Task: estimate the r²SCAN+U result for NaCoTaO₄ (space group P1).
Answer: density 6.84 g/cm³ and energy above competing phases 43 meV/atom

Task: estimate the r²SCAN result for Zr2TiO6 (space group P21/c).
Answer: volume 11.1 Å³ per atom

Task: estimate the G0W0 with spin-orbit coupling result for Bi₂ZnTiO₆ (space group P2).
Answer: theoretical band gap 4.49 eV

Task: estimate the r²SCAN result for La₂NbO₄ (space group P2/m).
Answer: density 6.44 g/cm³, energy above competing phases 97 meV/atom, cohesive energy 6.87 eV/atom and states at Fermi level 0.10 per eV per atom

Task: estimate the r²SCAN result for ZrSnO₄ (space group Cmmm).
Answer: bulk modulus 209 GPa

Task: estimate the r²SCAN result for the (101) surface of α-TeO2 (space group P41212).
Answer: surface energy 0.36 J/m²

Task: estimate the GGA-PBEsol result for HfZr₂Se₄ (space group Pnnm) (compare: mixture).
Answer: volume in PBEsol 21.62 Å³ per atom and formation energy in PBEsol -1.369 eV per atom

Q: What does PET-MAD, harmonic, on a structure that the potential relaxed and DFT didn't give for BiAl₃O₆ (space group Cmc2₁)?
A: The lowest optical phonon at Γ (negative if imaginary) by a learned potential is 58 cm⁻¹, the highest phonon at Γ without the LO shift by a learned potential is 929 cm⁻¹, the lowest phonon among the waves that double the cell (negative if imaginary) by a learned potential is 34 cm⁻¹, the most imaginary phonon (negative, or 0 if there is none) by a learned potential is 0 cm⁻¹, the top of the phonon spectrum by a learned potential is 941 cm⁻¹ and the mean phonon frequency by a learned potential is 434 cm⁻¹.

Q: What does r²SCAN give for V3Ga2N (space group P4132)?
A: The shear modulus is 122 GPa and the Young's modulus is 309 GPa.

Task: estimate the r²SCAN result for Tl5PbSi3 (space group I4/mmm).
Answer: volume 26.2 Å³ per atom

Task: estimate the r²SCAN result for La₂MgZrSe₆ (space group Pnnm) (non-spin-polarized).
Answer: density 5.66 g/cm³ and cohesive energy 4.93 eV/atom

Q: What does r²SCAN+rVV10 give for Zn2ZrTiTe6 (space group C2/m) (remark: the magnetic order is undecided)?
A: The largest atomic moment is 0.09 μB, the magnetisation is 0.00 T, the size of the spin polarisation at Fermi level is 36 % and the lead of parallel spins over the best other order is 0.0 meV per magnetic atom.